Calculated properties

crystal & space group & system & method & result \\
\hline
CoAl$_7$ intermetallic & P2/m, No. 10 & Cu substitutional on Al (site 2 of 5), substituted fraction x = 1/28 & revTPSS & D(E) averaged from about 0.4 eV below to about 0.4 eV above E$_F$ 0.451 states/eV per atom \\
La$_6$In$_2$NF & Fm-3m, No. 225 & Pb substitutional on In, substituted fraction x = 1/8 & DFT-r2SCAN & D(E) averaged from about 0.4 eV below to about 0.4 eV above E$_F$ 0.729 states/eV per atom \\
calcium cobalt boride (CaCo$_3$B$_2$) & P6/mmm, No. 191 & neutral Co vacancy, supercell size: 36 atoms & r2SCAN+rVV10 & D(E) averaged from about 0.4 eV below to about 0.4 eV above E$_F$ 0.396 states/eV per atom \\
Y$_2$AgGa$_9$ intermetallic & P4/mmm, No. 123 & - & DFT-r2SCAN & D(E) averaged from about 0.4 eV below to about 0.4 eV above E$_F$ 0.279 states/eV per atom \\
HfZr$_2$PtAuNiAl$_3$ & Imm2, No. 44 & - & r2SCAN+rVV10 & D(E) averaged from about 0.4 eV below to about 0.4 eV above E$_F$ 0.495 states/eV per atom; enthalpy of mixing ΔH$_{mix}$ from the Amm2 end members HfZr$_2$Pt$_2$NiAl$_3$ and HfZr$_2$Au$_2$NiAl$_3$ 4.450 meV atom⁻¹ \\
Sr4Ag & Pm-3m & neutral H interstitial, 35-atom cell & BEEF-vdW & D(E) averaged from about 0.4 eV below to about 0.4 eV above E$_F$ 1.002 states/eV per atom \\
Ga4PAsSb2 & R3m & neutral As-on-Ga antisite (next to 3 P and 1 Sb), 32-atom cell & SCAN+rVV10 & D(E) averaged from about 0.4 eV below to about 0.4 eV above E$_F$ 0.069 states/eV per atom \\
TaW2CN2 & P3m1 & neutral N vacancy (next to 3 Ta and 3 W), 24-atom cell & WC & D(E) averaged from about 0.4 eV below to about 0.4 eV above E$_F$ 0.311 states/eV per atom \\